Cu2Ga2Te3Se (space group C2)
functional: a search for surface states (r²SCAN+rVV10)
remark: may differ on a face or cut of like energy
computed intrusion of empty surface bands into the bulk gap: 0.00 eV
computed extent of occupied surface states into the band gap: 0.00 eV
computed total in-gap energy width of surface states: 0.00 eV

hexagonal MgAu$_2$Ga (space group #194), (11$\bar{2}$2) surface
functional: r²SCAN+rVV10
WF: 4.29 eV

tetragonal Sc$_2$MoO$_6$ (space group #136)
functional: r²SCAN (on a learned potential's structures, which DFT didn't relax again where its forces were small, with any size correction from that potential's own relaxations)
migration energy E$_m$ of H_i along the easiest route: 1.019 eV

monoclinic Na$_2$VO$_3$ (space group #12), element: O
functional: r2SCAN meta-GGA
formation energy of a surface O vacancy: 5.04 eV